{"compound": "Sc6PdAl5", "space_group": "Cmmm", "method": "r2SCAN meta-GGA", "shortest Sc–Pd distance [Å]": 2.88, "shortest Sc–Al distance [Å]": 2.90}
{"compound": "K2 Np1 S6 U2", "space_group": "C2/m, #12", "method": "r²SCAN+rVV10", "shortest U–S distance [Å]": 2.75, "shortest Np–S distance [Å]": 2.80, "shortest K–S distance [Å]": 3.20}
{"compound": "In3 Sr1 Y2", "space_group": "P4/mmm, #123", "method": "r2SCAN meta-GGA", "shortest Y–In distance [Å]": 3.24, "shortest Sr–In distance [Å]": 3.50}
{"compound": "Cs1 Sb1 Tl1", "space_group": "P-1, #2", "method": "r²SCAN+rVV10", "smallest antimony–antimony separation d_min [Å]": 2.87, "shortest Tl–Sb distance [Å]": 3.13, "shortest Cs–Tl distance [Å]": 3.75}
{"compound": "FrAgNpSe3", "space_group": "Cmcm", "method": "r²SCAN+rVV10", "shortest Ag–Se distance [Å]": 2.59, "shortest Np–Se distance [Å]": 2.86, "shortest Fr–Se distance [Å]": 3.67}
{"compound": "Mg1 Mn1 Ni4", "space_group": "F-43m, #216", "method": "r2SCAN meta-GGA", "smallest nickel–nickel separation d_min [Å]": 2.36, "shortest Mg–Ni distance [Å]": 2.77, "shortest Mn–Ni distance [Å]": 2.77}
{"compound": "Pt2 Sn3 Sr2", "space_group": "C2/m, #12", "method": "r2SCAN meta-GGA", "shortest Pt–Sn distance [Å]": 2.72, "shortest Sr–Pt distance [Å]": 3.22}
{"compound": "Ga1 La5 Mg4", "space_group": "P4/mmm, #123", "method": "r2SCAN meta-GGA", "shortest La–Ga distance [Å]": 3.26, "shortest La–Mg distance [Å]": 3.42}
{"compound": "Ca1 Cu2 Mg4", "space_group": "P4_2/mnm, #136", "method": "r2SCAN meta-GGA", "shortest Mg–Cu distance [Å]": 2.70, "shortest Ca–Cu distance [Å]": 3.24}
{"compound": "K2UCl6", "space_group": "P-1", "method": "r²SCAN+U", "shortest U–Cl distance [Å]": 2.63, "shortest K–Cl distance [Å]": 3.10}
{"compound": "Ta6 Ti1 W2", "space_group": "C2/m, #12", "method": "r2SCAN meta-GGA", "shortest Ta–W distance [Å]": 2.75, "shortest Ti–W distance [Å]": 2.83}
{"compound": "Hf2 Ir1 N1 Zr1", "space_group": "Cmcm, #63", "method": "r2SCAN meta-GGA", "shortest Hf–N distance [Å]": 2.27, "shortest Zr–N distance [Å]": 2.30, "shortest Hf–Ir distance [Å]": 2.73}
{"compound": "Pt4 Sc1 Si3 Sr2", "space_group": "P-4m2, #115", "method": "r2SCAN meta-GGA", "shortest Pt–Si distance [Å]": 2.43, "shortest Sc–Pt distance [Å]": 2.64, "shortest Sr–Pt distance [Å]": 3.25}
{"compound": "Bi1 Sn1 Zr6", "space_group": "Amm2, #38", "method": "r2SCAN meta-GGA", "smallest zirconium–zirconium separation d_min [Å]": 2.97, "shortest Zr–Sn distance [Å]": 3.03, "shortest Zr–Bi distance [Å]": 3.04}
{"compound": "Cr1 Mn1 O24 P6 Ti3", "space_group": "P1, #1", "method": "r²SCAN+U", "shortest P–O distance [Å]": 1.51, "shortest Cr–O distance [Å]": 1.84, "shortest Ti–O distance [Å]": 1.86, "shortest Mn–O distance [Å]": 2.20}
{"compound": "La4 Ru3", "space_group": "C2/m, #12", "method": "r2SCAN meta-GGA", "smallest ruthenium–ruthenium separation d_min [Å]": 2.60, "shortest La–Ru distance [Å]": 2.69}
{"compound": "Ag3AuIn8", "space_group": "Pm-3m", "method": "r2SCAN meta-GGA", "shortest Ag–In distance [Å]": 2.86, "shortest Au–In distance [Å]": 2.86}
{"compound": "In3 Pt4 Sr2 Y1", "space_group": "P-4m2, #115", "method": "r2SCAN meta-GGA", "shortest Pt–In distance [Å]": 2.68, "shortest Y–Pt distance [Å]": 2.82, "shortest Sr–Pt distance [Å]": 3.43}
{"compound": "Fe1 Ni5 P1", "space_group": "P4/mmm, #123", "method": "r2SCAN meta-GGA", "shortest Ni–P distance [Å]": 2.22, "shortest Fe–Ni distance [Å]": 2.50, "smallest nickel–nickel separation d_min [Å]": 2.50}
{"compound": "C15H12O4", "space_group": "P2_1, #4", "method": "r²SCAN+rVV10", "shortest H–O distance [Å]": 0.98, "shortest C–H distance [Å]": 1.08, "shortest C–O distance [Å]": 1.22, "smallest carbon–carbon separation d_min [Å]": 1.33}
{"compound": "C5H3ClN2O2", "space_group": "P2_1/c, #14", "method": "r²SCAN+rVV10", "shortest C–H distance [Å]": 1.08, "shortest O–N distance [Å]": 1.22, "shortest C–N distance [Å]": 1.32, "smallest carbon–carbon separation d_min [Å]": 1.38, "shortest C–Cl distance [Å]": 1.73}
{"compound": "Li3 Np1 S4", "space_group": "P2/c, #13", "method": "r2SCAN meta-GGA", "shortest Np–S distance [Å]": 2.53, "shortest Li–S distance [Å]": 2.59}
{"compound": "Ag2 Ca3 Sb4 Zn2", "space_group": "P-3m1, #164", "method": "r²SCAN+rVV10", "shortest Ag–Sb distance [Å]": 2.67, "shortest Zn–Sb distance [Å]": 2.75, "shortest Ca–Sb distance [Å]": 3.23}
{"compound": "Ag4 In1 Sn3 Sr2", "space_group": "P-4m2, #115", "method": "r2SCAN meta-GGA", "shortest Ag–Sn distance [Å]": 2.71, "shortest Ag–In distance [Å]": 2.84, "shortest Sr–Sn distance [Å]": 3.53}